DFT results

Calculations on calcite-type vanadium borate with Boltzmann equation in r2SCAN+U+rVV10 (remark: without scattering by spins) yield a lattice thermal conductivity in its worst direction at 300 K by the Boltzmann equation in r2SCAN+U of 33.17 W/(m K), a ratio of the best direction's lattice thermal conductivity to the worst's at 300 K by the Boltzmann equation in r2SCAN+U of 1.04, a mean lattice thermal conductivity at 300 K by the Boltzmann equation in r2SCAN+U of 33.99 W/(m K) and a mean lattice thermal conductivity in r2SCAN+U with dispersion forces at 300 K in grains of 50 nm of 16.90 W/(m K).
Calculations on Mg4VO5 [#87] with Boltzmann equation in r2SCAN+U (remark: without scattering by spins) yield a lattice thermal conductivity in its worst direction at 300 K by the Boltzmann equation in r2SCAN+U of 33.13 W/(m K) and a mean lattice thermal conductivity in r2SCAN+U at 300 K of 33.58 W/(m K).
With Boltzmann equation in r2SCAN+U+rVV10, we obtain for Co4Ta2O9 [#165] (remark: without scattering by spins) a lattice thermal conductivity in its worst direction at 300 K by the Boltzmann equation in r2SCAN+U of 5.77 W/(m K), a ratio of the best direction's lattice thermal conductivity to the worst's at 300 K by the Boltzmann equation in r2SCAN+U of 1.00 and a mean lattice thermal conductivity in r2SCAN+U with dispersion forces at 300 K of 5.8 W/(m K).
With Boltzmann equation in r2SCAN+U+rVV10, we obtain for MoO(PO4) [#85] (remark: without scattering by spins) a lattice thermal conductivity in its worst direction at 300 K by the Boltzmann equation in r2SCAN+U of 5.72 W/(m K), a ratio of the best direction's lattice thermal conductivity to the worst's at 300 K by the Boltzmann equation in r2SCAN+U of 2.29, a mean lattice thermal conductivity at 300 K by the Boltzmann equation in r2SCAN+U of 10.64 W/(m K) and a mean lattice thermal conductivity in r2SCAN+U with dispersion forces at 300 K in grains of 20 nm of 3.94 W/(m K).
With Boltzmann equation in r2SCAN+U+rVV10, we obtain for CuMnCl3 [#148] (remark: without scattering by spins) a lattice thermal conductivity in its worst direction at 300 K by the Boltzmann equation in r2SCAN+U of 0.82 W/(m K), a ratio of the best direction's lattice thermal conductivity to the worst's at 300 K by the Boltzmann equation in r2SCAN+U of 2.80 and a mean lattice thermal conductivity in r2SCAN+U with dispersion forces at 300 K of 1.79 W/(m K).